{"formula": "monoclinic HfO2", "sg": "P21/c", "case": "N on O's site next to Ta on Hf's site, charge -1, spin 1/2, on the O site with 4 Hf at a mean 2.20 Å, about C1 symmetry, nucleus: Hf with 6 O at 2.05 to 2.26 Å and 1 N at 2.12 Å, 3.34 Å from the atom with the most spin", "xc": "PBEsol on HSE06 geometries", "integrated spin magnetization in the atom's Voronoi volume [electrons]": 0.015}
{"formula": "monoclinic zirconia", "sg": "P2_1/c", "case": "Ni on the Zr site, charge -1, spin 1/2, about C1 symmetry, nucleus: Ni with 6 O at 1.86 to 2.19 Å, part of the defect and with the most spin", "xc": "HSE06", "integrated spin magnetization in the atom's Voronoi volume [electrons]": 1.031, "s-projected spin magnetization within the atom's PAW sphere [electrons]": 0.009, "local p-channel spin population (PAW-sphere projection) [electrons]": 0.004, "Nd↑ − Nd↓ in the atom's PAW sphere [electrons]": 1.007}
{"formula": "4H-SiC", "sg": "P63mc", "case": "Cl on C's site next to interstitial N, 4H polytype, charge -1, spin 1/2, on the hexagonal site of C, about Cs symmetry, nucleus: Si with 3 C at 1.90 Å, 1 Cl at 1.94 Å and 3 Si at 2.51 Å, with the most spin", "xc": "DD-PBE0 on HSE06 geometries", "integrated spin magnetization in the atom's Voronoi volume [electrons]": 0.264}
{"formula": "HfZrO4 (HZO)", "sg": "Pc", "case": "Sc–Sc defect pair (Sc_Hf–Sc_Hf), polar orthorhombic phase, Hf and Zr in alternate (001) planes, charge -1, spin 1/2, about C1 symmetry, nucleus: Sc with 7 O at 2.06 to 2.30 Å, part of the defect, 2.25 Å from the atom with the most spin", "xc": "DD-PBE0 on HSE06 geometries", "remark": "this charge is never the stable one", "integrated spin magnetization in the atom's Voronoi volume [electrons]": -0.010}
{"formula": "β-silicon nitride", "sg": "P6_3/m", "case": "C–Mg defect pair (C_N–Mg_Si), charge 0, spin 1/2, on the N site with 3 Si at a mean 1.73 Å, about C1 symmetry, nucleus: Si with 4 N at 1.63 to 1.99 Å, 2.9 Å from the atom with the most spin", "xc": "r2SCAN on HSE06 geometries", "integrated spin magnetization in the atom's Voronoi volume [electrons]": 0.021}
{"formula": "C", "sg": "Fd-3m", "case": "Be on C's site, charge +1, spin 3/2, about Td symmetry, nucleus: C with 4 C at 1.51 to 1.55 Å, 2.53 Å from the atom with the most spin, mean of 12 alike", "xc": "r2SCAN on HSE06 geometries", "integrated spin magnetization in the atom's Voronoi volume [electrons]": 0.024}
{"formula": "hexagonal La2O3", "sg": "P-3m1", "case": "Hf on La's site next to N on O's site, charge +1, spin 1/2, on the O site with 6 La at a mean 2.73 Å, about C1 symmetry, nucleus: La with 6 O at 2.36 to 2.77 Å and 1 N at 2.65 Å, 2.65 Å from the atom with the most spin", "xc": "r2SCAN on HSE06 geometries", "remark": "this charge is never the stable one", "integrated spin magnetization in the atom's Voronoi volume [electrons]": 0.039}
{"formula": "zinc-blende GaAs", "sg": "F-43m", "case": "Zn on Ga's site next to a vacancy of As, charge +1, spin 1/2, about Cs symmetry, nucleus: Ga with 3 As at 2.40 to 2.41 Å, 4.24 Å from the atom with the most spin, mean of 2 alike", "xc": "HSE06", "remark": "this charge is never the stable one", "integrated spin magnetization in the atom's Voronoi volume [electrons]": 0.096, "s-projected spin magnetization within the atom's PAW sphere [electrons]": 0.002, "local p-channel spin population (PAW-sphere projection) [electrons]": 0.035, "Nd↑ − Nd↓ in the atom's PAW sphere [electrons]": 0.001}
{"formula": "rutile tin dioxide", "case": "Ca on the Sn site, charge 0, spin 1, about C2v symmetry, nucleus: Sn with 6 O at 2.06 to 2.07 Å, 3.63 Å from the atom with the most spin, mean of 2 alike", "xc": "r2SCAN on HSE06 geometries", "integrated spin magnetization in the atom's Voronoi volume [electrons]": -0.001}
{"formula": "wurtzite aluminum nitride", "case": "S–Ti defect pair (S_N–Ti_Al), charge +1, spin 1/2, about Cs symmetry, nucleus: Ti with 4 N at 1.91 to 2.38 Å and 1 S at 2.36 Å, part of the defect and with the most spin", "xc": "PBEsol on HSE06 geometries", "integrated spin magnetization in the atom's Voronoi volume [electrons]": 0.745}
{"formula": "hafnon (hafnium silicate)", "case": "B–vacancy defect pair (B_Si–V_O), charge 0, spin 1/2, about Cs symmetry, nucleus: Si with 4 O at 1.62 to 1.64 Å, 2.95 Å from the atom with the most spin", "xc": "r2SCAN on HSE06 geometries", "integrated spin magnetization in the atom's Voronoi volume [electrons]": 0.008}
{"formula": "diamond cubic Si", "sg": "Fd-3m", "case": "Se on Si's site next to Se on Si's site, charge +1, spin 1/2, about D3d symmetry, nucleus: Si with 4 Si at 2.35 to 2.37 Å, 2.35 Å from the atom with the most spin, mean of 12 alike", "xc": "HSE06", "remark": "probably depends on the cell's size; sensitive to the k-mesh", "integrated spin magnetization in the atom's Voronoi volume [electrons]": 0.010, "local p-channel spin population (PAW-sphere projection) [electrons]": -0.001, "Nd↑ − Nd↓ in the atom's PAW sphere [electrons]": 0.001}